Simulation summary

## rock-salt PbS, Al<sub>Pb</sub>
r2SCAN+rVV10 results
minimum Al–S interatomic distance in charge state +1: 2.27 Å
aluminum displacement from the lattice site in the +1 charge state: 0.64 Å